r2SCAN meta-GGA predicts that Mn5P3U (space group Pnma) has an electronic density of states N(EF) with SO coupling of 0.52 per eV per atom.

r²SCAN+rVV10 gives C10H14B2Cl4MnN2O4 (space group P-1) an electron effective mass of 4.10 m0.

r²SCAN+rVV10 predicts that Cl2I5Rb3Sn2 (space group I4/mmm) has a Sn-site Vzz of -1.18 ×10²¹ V/m², an EFG asymmetry parameter η at the Sn site of 0.00, a Cl-site Vzz of 8.18 ×10²¹ V/m², an EFG asymmetry parameter η at the Cl site of 0.00, a magnitude of CQ(Cl) of 16.2 MHz and a max. NQR freq. (Cl) of 8.08 MHz.

r2SCAN meta-GGA predicts that Pd5PtIn2 (space group Pbam) has a bare conduction-electron plasma energy Ep of 4.61 eV, a smallest principal Drude plasma energy ħω_p of 4.52 eV, a −ε1/ε2 at 633 nm of 0.37, a solar absorptance of an opaque sample of 36 %, a daylight transmission at 10 nm thickness of 19 % and a width of the photon-energy range with hyperbolic dispersion of 0.00 eV.